DFT results

formula; symmetry; functional; remark; excess enthalpy over a mechanical mixture of Fm-3m HfC and Fm-3m HfN [meV/atom]
Hf4CN3; Pm-3m; r2SCAN; doubtful: it includes the strain energy of another functional's geometry; -46.07